Calculated properties

Ba2AsVN4 in P4mm | SevenNet-l3i5 (machine-learned potential) | lowest Γ-point phonon frequency excluding acoustic modes (imaginary reported as negative): -263.5 cm^-1
CIN in P4/nmm | LDA | lowest Γ-point phonon frequency excluding acoustic modes (imaginary reported as negative): 47.84 cm^-1
SrMg₂Zn₂ in I4/mmm | PET-OMat-S (machine-learned potential) | lowest Γ-point phonon frequency excluding acoustic modes (imaginary reported as negative): 97.63 cm^-1
InAl₅As₃Sb₃ in P3m1 | PBEsol | lowest Γ-point phonon frequency excluding acoustic modes (imaginary reported as negative): 32.47 cm^-1
Ca₂Rh in Pnma | HSE06 | lowest Γ-point phonon frequency excluding acoustic modes (imaginary reported as negative): 43.38 cm^-1
Cu2In2SnSb in R3m | MACE-MPA-0 (machine-learned potential) | lowest Γ-point phonon frequency excluding acoustic modes (imaginary reported as negative): 45.17 cm^-1
C₂As₂F₁₂N₂Te₄ in P2₁/c | rVV10 | lowest Γ-point phonon frequency excluding acoustic modes (imaginary reported as negative): 19.90 cm^-1
CaPdAgSi₂ in I4̄m2 | PET-OMat-S (machine-learned potential) | lowest Γ-point phonon frequency excluding acoustic modes (imaginary reported as negative): 98.33 cm^-1
SiO₂ in P2₁/c | PBEsol | lowest Γ-point phonon frequency excluding acoustic modes (imaginary reported as negative): 15.19 cm^-1 | average high-frequency dielectric constant: 2.128 | zero-frequency electronic refractive index (directional average): 1.459 [expt.: SiO2 (amorphous): electronic permittivity 2.13 (293 K, square of refractive index); SiO2 (quartz, P3121): refractive index 1.543 (single crystal, at 755 nm)]
CaPdAg in Imma | SevenNet-0 (machine-learned potential) | lowest Γ-point phonon frequency excluding acoustic modes (imaginary reported as negative): 40.64 cm^-1
SrAl₂SnO₆ in P4/mmm | SevenNet-l3i5 (machine-learned potential) | lowest Γ-point phonon frequency excluding acoustic modes (imaginary reported as negative): -229.5 cm^-1
Mg₄PdPt₂ in R3̄m | PBEsol | lowest Γ-point phonon frequency excluding acoustic modes (imaginary reported as negative): 67.33 cm^-1
Nb₂V₂C₃ in C2/m | PBEsol | lowest Γ-point phonon frequency excluding acoustic modes (imaginary reported as negative): 194.6 cm^-1
Li₂Ba₇Cd₂P₁₂O₄₀ in P1̄ | PBEsol | lowest Γ-point phonon frequency excluding acoustic modes (imaginary reported as negative): 41.09 cm^-1 | average high-frequency dielectric constant: 2.882 | zero-frequency electronic refractive index (directional average): 1.698
Mn₂SeTe in Pmmn | SevenNet-l3i5 (machine-learned potential) (remark: not the ground state) | lowest Γ-point phonon frequency excluding acoustic modes (imaginary reported as negative): 53.51 cm^-1
SnTiPt₂Se₈ in P2/m | rVV10 | lowest Γ-point phonon frequency excluding acoustic modes (imaginary reported as negative): -103.9 cm^-1